First-principles data

tetragonal SrTiO3 (space group I4/mcm); DFT-r2SCAN; mean electronic relative permittivity 5.648; long-wavelength refractive index (mean over directions) 2.377; birefringence (extraordinary less ordinary index) 0.003 [measured: SrTiO3 (Pm-3m): electronic permittivity 6.2 (square of refractive index); SrTiO3 (cubic, Pm-3m): refractive index 2.41 (mean index); SrTiO3 (phase not stated): size of the birefringence 0.0024 (single crystal, fully 18O-substituted, approximate low-temperature maximum, under 1.40 kV/cm along [110], rotating analyzer)]
ordered SrTe₀.₇₅S₀.₂₅ (space group Pm3̄m, cubic); DFT-r2SCAN; mean electronic relative permittivity 5.074; long-wavelength refractive index (mean over directions) 2.252; birefringence (extraordinary less ordinary index) 0.000
ScAlSb₂ (space group R3m, rhombohedral); DFT-PBE (remark: doubtful); mean electronic relative permittivity 11.37; long-wavelength refractive index (mean over directions) 3.371
Cu₃AgBr₄ (space group P4̄3m, cubic); r2SCAN+D4 (remark: doubtful); mean electronic relative permittivity 4.989; long-wavelength refractive index (mean over directions) 2.234
Sr₂ZrTiO₆ (space group I4/m, tetragonal); PBEsol+U; mean electronic relative permittivity 5.185; long-wavelength refractive index (mean over directions) 2.277; birefringence (extraordinary less ordinary index) 0.017
Hf₂TiSiO₈ (space group I4̄m2, tetragonal); DFT-PBE; mean electronic relative permittivity 4.458; long-wavelength refractive index (mean over directions) 2.111; birefringence (extraordinary less ordinary index) 0.154
ordered KBr₀.₅Cl₀.₅ (space group P4/mmm, tetragonal); DFT-PBEsol; mean electronic relative permittivity 2.835; long-wavelength refractive index (mean over directions) 1.684; birefringence (extraordinary less ordinary index) 0.005
ordered Ga₀.₅In₁.₅O₃ (space group R3, rhombohedral); DFT-PBEsol; mean electronic relative permittivity 4.964; long-wavelength refractive index (mean over directions) 2.228
BaSrHf₂O₆ (space group I4̄2m, tetragonal); DFT-PBE; mean electronic relative permittivity 4.508; long-wavelength refractive index (mean over directions) 2.123; birefringence (extraordinary less ordinary index) 0.020
K₂NiF₆ (space group Fm3̄m, cubic); DFT-PBEsol; mean electronic relative permittivity 2.418
MgCdZn₂O₄ (space group Pm, monoclinic); DFT-PBE (remark: doubtful); mean electronic relative permittivity 5.330
ZnCdSn₂O₆ (space group Cm, monoclinic); DFT-PBE (remark: doubtful); mean electronic relative permittivity 4.971; long-wavelength refractive index (mean over directions) 2.229